{"compound": "trigonal LiGeBiTe3", "space_group": "P3m1", "method": "HSE06 hybrid DFT", "incompressibility [GPa]": 33}
{"compound": "tetragonal La2Zn5In3", "space_group": "P-4m2", "method": "r2SCAN meta-GGA", "incompressibility [GPa]": 68}
{"compound": "orthorhombic InVO4", "method": "r2SCAN meta-GGA", "incompressibility [GPa]": 88, "observed": "bulk modulus = 69 GPa (CrVO4-type)"}
{"compound": "TiTa4Mn5", "space_group": "P4/mmm", "method": "HSE06 hybrid DFT", "incompressibility [GPa]": 241}
{"compound": "orthorhombic Nb3VPt8", "space_group": "Immm", "method": "DFT (PBEsol)", "incompressibility [GPa]": 262}
{"compound": "trigonal Fe6CN2", "space_group": "P-31m", "method": "DFT (PBEsol)", "incompressibility [GPa]": 266}
{"compound": "monoclinic Zr2PdSi2", "space_group": "C2/m", "method": "SevenNet-0 (machine-learned potential)", "incompressibility [GPa]": 146}
{"compound": "Mn3FeCo2", "space_group": "P4/mmm", "method": "MACE-MPA-0 (machine-learned potential)", "incompressibility [GPa]": 150}
{"compound": "orthorhombic Ga2PN", "space_group": "Pmc2_1", "method": "r2SCAN meta-GGA", "incompressibility [GPa]": 125}
{"compound": "orthorhombic Tl2PdF3Cl", "space_group": "Amm2", "method": "DFT (PBEsol)", "incompressibility [GPa]": 24}
{"compound": "Ti2Rh2In", "space_group": "P4/mbm", "method": "MACE-MPA-0 (machine-learned potential)", "incompressibility [GPa]": 147}
{"compound": "Pt5Pd7", "space_group": "Cm", "method": "SevenNet-0 (machine-learned potential)", "incompressibility [GPa]": 189}
{"compound": "Nb3MoAl2C2", "space_group": "P3m1", "method": "PET-OMat-S (machine-learned potential)", "incompressibility [GPa]": 167}
{"compound": "orthorhombic La2Ir2Ag", "space_group": "Cmmm", "method": "MACE-MPA-0 (machine-learned potential)", "incompressibility [GPa]": 81}
{"compound": "tetragonal ordered Hf0.5Ti0.5Sn2Al3", "space_group": "I-42m", "method": "PET-MAD-S 1.6 (machine-learned potential)", "incompressibility [GPa]": 81}
{"compound": "orthorhombic ScWRu", "space_group": "Imma", "method": "MACE-MPA-0 (machine-learned potential)", "incompressibility [GPa]": 193}
{"compound": "orthorhombic V2Ga", "space_group": "Cmcm", "method": "DFT-LDA", "incompressibility [GPa]": 188}
{"compound": "tetragonal ordered In0.5Ga0.5Bi", "space_group": "P-4m2", "method": "DFT-LDA", "incompressibility [GPa]": 43}
{"compound": "orthorhombic Sr2PdPt5Al4", "space_group": "Cmmm", "method": "r2SCAN meta-GGA", "incompressibility [GPa]": 134}
{"compound": "tetragonal Ni2AuAl", "space_group": "P4/mmm", "method": "MACE-MPA-0 (machine-learned potential)", "incompressibility [GPa]": 153}
{"compound": "rhombohedral Cu3O2", "space_group": "R-3m", "method": "DFT (PBEsol)", "incompressibility [GPa]": 55}
{"compound": "tetragonal V6WNb", "space_group": "P4/mmm", "method": "SevenNet-l3i5 (machine-learned potential)", "incompressibility [GPa]": 225}
{"compound": "cubic SrSiS3", "space_group": "Pm-3m", "method": "r2SCAN meta-GGA", "incompressibility [GPa]": 75}
{"compound": "orthorhombic Ba2GaSn2", "space_group": "Cmc2_1", "method": "PET-MAD-S 1.6 (machine-learned potential)", "incompressibility [GPa]": 29}